Simulation summary

Task: estimate the r2SCAN+SOC result for a neutral Ge interstitial (Ge_i) in Rh2Zn4GeSi (space group P-6m2) (32 atoms per supercell, pure elements as reference).
Answer: formation enthalpy 2.16 eV

Q: What does DFT-HSE06 give for Ti4GeN3 (space group P63/mmc)?
A: The bulk modulus K is 234 GPa.